Computed values

At the r²SCAN level, Cs2Hg2S3 [C2/m] shows a m<sub>e</sub>* of 0.28 m0. According to PBEsol+D3(BJ), C5N4 [R3c] (at 3 GPa) (remark: doubtful) has a directional harmonic mean hole mass ⟨1/m<sub>h</sub>*⟩⁻¹ of 2.302 m0. According to PBEsol, CdAgPS<sub>4</sub> [No. 82] has a formation enthalpy of -0.35 eV atom⁻¹. According to vdW-DF2, the yttrium iridium phosphide YIrP [No. 187] has a Debye temperature (elastic) of 251.2 K.